hydroxylated monoclinic HfO2(-111) surface (2.3 terminal OH/nm², 2.3 bridging OH/nm²), Ru atom (in a molecule with no bond to the surface; bonded to 10 C) of intact adsorbed Ru(EtCp)2, adsorption density 0.76 nm⁻²
functional: r2SCAN ΔSCF on r2SCAN+rVV10 geometries
remark: not checked against measurements; less sure for a transition metal in a compound
core-level Ru 3d5/2 binding-energy shift (relative to Ru bonded to 10 C in gaseous Ru(EtCp)2): -0.28 eV
initial-state part of the Ru 3d5/2 shift (relative to Ru bonded to 10 C in gaseous Ru(EtCp)2): 0.57 eV
final-state (screening) part of the Ru 3d5/2 shift (relative to Ru bonded to 10 C in gaseous Ru(EtCp)2): -0.85 eV